formula; case; functional; remark; overall electronic energy barrier (w/o ZPVE) [eV]
near-surface diffusion of atomic H into the Rh(111) slab; H_ads → H_sub for the weakest-bound of 6 adatoms per cell (10.6 atoms nm⁻²), minimum-energy sites, subsurface site taken within the first 2.15 Å, coadsorbates staying on the surface; RPBE on rescaled rev-vdW-DF2 geometries; not checked against measurements; 0.73